Sc2CuAs (scandium copper arsenide) [P21/m, #11] by r²SCAN => imaginary dielectric function ε2 (interband only) at 3 eV 12, imaginary dielectric function ε2 (interband only) at 5 eV 8.5
intermetallic Ba8Pd3Pt [R-3m, #166] by r²SCAN+rVV10 => imaginary dielectric function ε2 (interband only) at 0.5 eV 37, imaginary dielectric function ε2 (interband only) at 0.75 eV 23, imaginary dielectric function ε2 (interband only) at 1 eV 18, imaginary dielectric function ε2 (interband only) at 1.25 eV 14, imaginary dielectric function ε2 (interband only) at 1.5 eV 11, imaginary dielectric function ε2 (interband only) at 2 eV 10
L12 Pd3Au [Pm-3m, #221] by r²SCAN => imaginary dielectric function ε2 (interband only) at 0.5 eV 59, imaginary dielectric function ε2 (interband only) at 0.75 eV 41, imaginary dielectric function ε2 (interband only) at 1 eV 33, imaginary dielectric function ε2 (interband only) at 1.25 eV 29, imaginary dielectric function ε2 (interband only) at 1.5 eV 24, imaginary dielectric function ε2 (interband only) at 2 eV 17
NbC [P63/mmc] by r²SCAN => imaginary dielectric function ε2 (interband only) at 0.5 eV 53, imaginary dielectric function ε2 (interband only) at 0.75 eV 43, imaginary dielectric function ε2 (interband only) at 1 eV 48, imaginary dielectric function ε2 (interband only) at 1.25 eV 49, imaginary dielectric function ε2 (interband only) at 1.5 eV 33, imaginary dielectric function ε2 (interband only) at 2 eV 15
intermetallic Rh2MnPb [Fm-3m, #225] by r²SCAN => imaginary dielectric function ε2 (interband only) at 3 eV 14, imaginary dielectric function ε2 (interband only) at 5 eV 7.2
intermetallic Sc6MgPd5 [Immm, #71] by r²SCAN => imaginary dielectric function ε2 (interband only) at 0.5 eV 93, imaginary dielectric function ε2 (interband only) at 0.75 eV 36, imaginary dielectric function ε2 (interband only) at 1 eV 20, imaginary dielectric function ε2 (interband only) at 1.25 eV 11, imaginary dielectric function ε2 (interband only) at 1.5 eV 9.1, imaginary dielectric function ε2 (interband only) at 2 eV 7.1
intermetallic YAgZnIn [F-43m, #216] by r²SCAN => imaginary dielectric function ε2 (interband only) at 0.5 eV 3.6, imaginary dielectric function ε2 (interband only) at 0.75 eV 6.0, imaginary dielectric function ε2 (interband only) at 1 eV 8.3, imaginary dielectric function ε2 (interband only) at 1.25 eV 15, imaginary dielectric function ε2 (interband only) at 1.5 eV 35, imaginary dielectric function ε2 (interband only) at 2 eV 27
MgCoGe (magnesium cobalt germanide) [P4/nmm, #129] by r²SCAN => imaginary dielectric function ε2 (interband only) at 3 eV 8.6, imaginary dielectric function ε2 (interband only) at 5 eV 7.5
intermetallic MoGaAl4 [P6322, #182] by r²SCAN => imaginary dielectric function ε2 (interband only) at 0.5 eV 13, imaginary dielectric function ε2 (interband only) at 0.75 eV 14, imaginary dielectric function ε2 (interband only) at 1 eV 24, imaginary dielectric function ε2 (interband only) at 1.25 eV 23, imaginary dielectric function ε2 (interband only) at 1.5 eV 23, imaginary dielectric function ε2 (interband only) at 2 eV 35
CeRuPO [P4/nmm, #129] by r²SCAN => imaginary dielectric function ε2 (interband only) at 0.5 eV 24, imaginary dielectric function ε2 (interband only) at 0.75 eV 23, imaginary dielectric function ε2 (interband only) at 1 eV 14, imaginary dielectric function ε2 (interband only) at 1.25 eV 14, imaginary dielectric function ε2 (interband only) at 1.5 eV 17, imaginary dielectric function ε2 (interband only) at 2 eV 12
intermetallic Sc4RuPt3 [I4/mmm, #139] by r²SCAN => imaginary dielectric function ε2 (interband only) at 0.5 eV 77, imaginary dielectric function ε2 (interband only) at 0.75 eV 52, imaginary dielectric function ε2 (interband only) at 1 eV 34, imaginary dielectric function ε2 (interband only) at 1.25 eV 18, imaginary dielectric function ε2 (interband only) at 1.5 eV 15, imaginary dielectric function ε2 (interband only) at 2 eV 9.8
Pd3Ag2Au3 [Immm] by r²SCAN => imaginary dielectric function ε2 (interband only) at 3 eV 11, imaginary dielectric function ε2 (interband only) at 5 eV 4.7
intermetallic BaMgZn2Al2 [P-3m1, #164] by r²SCAN => imaginary dielectric function ε2 (interband only) at 0.5 eV 44, imaginary dielectric function ε2 (interband only) at 0.75 eV 28, imaginary dielectric function ε2 (interband only) at 1 eV 15, imaginary dielectric function ε2 (interband only) at 1.25 eV 15, imaginary dielectric function ε2 (interband only) at 1.5 eV 26, imaginary dielectric function ε2 (interband only) at 2 eV 35
ScCo2Ge2 (scandium cobalt germanide) [I4/mmm, #139] by r²SCAN => imaginary dielectric function ε2 (interband only) at 3 eV 16, imaginary dielectric function ε2 (interband only) at 5 eV 9.7
intermetallic Mg5Pd3Zn [P63/mcm, #193] by r²SCAN => imaginary dielectric function ε2 (interband only) at 0.5 eV 136, imaginary dielectric function ε2 (interband only) at 0.75 eV 59, imaginary dielectric function ε2 (interband only) at 1 eV 27, imaginary dielectric function ε2 (interband only) at 1.25 eV 19, imaginary dielectric function ε2 (interband only) at 1.5 eV 15, imaginary dielectric function ε2 (interband only) at 2 eV 9.3
LaPtSb (lanthanum platinum antimonide) [P3m1, #156] by r²SCAN+rVV10 => imaginary dielectric function ε2 (interband only) at 3 eV 12, imaginary dielectric function ε2 (interband only) at 5 eV 8.9